At the r2SCAN+rVV10 level, Y4SiTe3 (Cmmm) shows a real permittivity ε′ at 633 nm of 5.3 and an ε2 at 633 nm of 7.9.